Simulation summary

r²SCAN+U predicts that lithium nickel oxide (Li2NiO3) [C2/m] has a lattice thermal conductivity in r2SCAN+U at 300 K in the worst direction of 7.89 W/(m K), a ratio of the lattice thermal conductivity in r2SCAN+U at 300 K in the best direction to that in the worst of 2.0, a mean width of the phonons, as a share of their frequency, in r2SCAN+U at 300 K of 2.0 %, a share of the heat-carrying phonons' scattering that is by four-phonon collisions at 300 K by the Boltzmann equation in r2SCAN+U of 13 %, a lattice thermal conductivity in its best direction at 300 K by the Boltzmann equation in r2SCAN+U of 15.39 W/(m K) and a free path beyond which half of the heat is carried at 300 K by the Boltzmann equation in r2SCAN+U of 25.3 nm.